Calculated properties

We ran LAK on r2SCAN geometries on a Ga atom (bonded to 4 O; 3.45 Å from the defect) at interstitial H (charge -1; as a hydroxyl; nearest metals Zn at 2.4 Å, Ga at 2.4 Å, Zn at 2.7 Å, In at 3.1 Å and In at 3.3 Å) in amorphous-phase InGaZnO₄ (remark: such values missed their lab check; a learned potential made the glass; metals trap two of the electrons, and in HSE06 such forms are almost never as stable as charge +1; includes a lasting rearrangement of the glass) and found that its nuclear quadrupole coupling constant C_Q of ⁷¹Ga is -17.9 MHz.
When a Ga atom (bonded to 4 O at 1.82 to 1.87 Å) in amorphous In-Ga-Zn-O (In:Ga:Zn = 1:3:2) (quenched structure 5, no defects) is calculated with r²SCAN (remark: such values missed their lab check; a learned potential made the glass), the nuclear quadrupole coupling constant C_Q of ⁷¹Ga is 14.6 MHz and the quadrupole asymmetry parameter η is 0.87.
When a Ga atom (bonded to 6 O at 1.82 to 2.32 Å) in amorphous Ga2O3 (defect-free, quenched sample 1) is calculated with HSE06 on r2SCAN geometries (remark: such values missed their lab check; a learned potential made the glass), the nuclear quadrupole coupling constant C_Q of ⁷¹Ga is -25.3 MHz.
We ran r²SCAN on a Ga atom (bonded to 4 O; 2.86 Å from the defect) at an O vacancy holding one H (charge +1; as H on metal; the missing O was bonded to 1 In and 2 Ga; nearest metals Ga at 1.9 Å, In at 2.5 Å, Ga at 2.9 Å, Ga at 2.9 Å and Ga at 3.3 Å) in amorphous In-Ga-Zn-O (In:Ga:Zn = 1:4:1) (remark: such values missed their lab check; a learned potential made the glass) and found that its nuclear quadrupole coupling constant C_Q of ⁷¹Ga is 56.1 MHz and its quadrupole asymmetry parameter η is 0.27.